Computed values

crystal, functional, remark, "log10 of the first-order rate coefficient at the high-pressure limit, in s⁻¹, at 200 °C", "log10 of the first-order rate coefficient at the high-pressure limit, in s⁻¹, at 300 °C", "log10 of the first-order rate coefficient at the high-pressure limit, in s⁻¹, at 400 °C"
gas-phase reaction BH2F → BH + HF, transition-state theory on CCSD(T)//PBE0-D3(BJ), not checked against measurements, -38.2, -29.0, -22.6
gas-phase reaction AsH2(CF3) → AsH + CHF3, transition-state theory on r2SCAN-D4//PBE0-D3(BJ), not checked against measurements; the products need a change of spin, -14.0, -9.2, -5.8
gas-phase reaction PH2(vinyl) → PH3 + C2H2, transition-state theory on PBE0-D3(BJ), not checked against measurements, -21.6, -15.5, -11.2
gas-phase reaction Si2H6 → SiH2 + SiH4, transition-state theory on r2SCAN-D4//ωB97M-V, not checked against measurements; the saddle lies below the separated products, -10.2, -5.5, -2.2